Calculated properties

Formula  System  Method  Remark  Result
a-In-Ga-O (cation ratio In:Ga = 1:1)  O atom (bonded to 1 In and 3 Ga; 2.87 Å from the defect) at an O vacancy (charge 0; the missing O was bonded to 2 In and 2 Ga; nearest metals In at 2.0 Å, Ga at 2.0 Å, Ga at 2.4 Å, In at 2.9 Å and In at 3.4 Å)  r2SCAN meta-GGA  such values missed their lab check; a learned potential made the glass  nuclear quadrupole coupling constant C_Q of ¹⁷O 2.34 MHz; EFG tensor asymmetry 0.42
CN on δ-Ni₂Si(100) in the b < a < c setting, Ni-terminated, precovered with Si (7.6 nm⁻²)  simulation cell of 1.05 nm² in the surface plane  rev-vdW-DF2  this method missed its lab check on clean surfaces  E_form (ref. CH₄(g), NH₃(g), H₂(g)) 2.59 eV; ΔE_ads relative to the clean surface (positive = weaker adsorption) 0.64 eV
product complex of the gas-phase ligand exchange Pt(acac)2 + AlI3 → Pt(acac)I + Al(acac)I2  singlet; acac: acetylacetonate  r²SCAN-D4//ωB97X-D3(BJ)  not checked against measurements  H − H(separated reactants) at 298 K -202.5 kJ mol⁻¹
gas-phase reaction MoOCl₂F₂ + HF → MoOClF₃ + HCl  -  transition-state theory with Eckart tunneling on ωB97M-V//ωB97X-D3(BJ)  this method missed its lab check on rates  log10 of the ratio of reaction rate to collision rate at 100 °C in the high-pressure limit -7.4; log10 of the ratio of reaction rate to collision rate at 200 °C in the high-pressure limit -6.8; log10 of the ratio of reaction rate to collision rate at 300 °C in the high-pressure limit -6.3; log10 of the ratio of reaction rate to collision rate at 400 °C in the high-pressure limit -6.0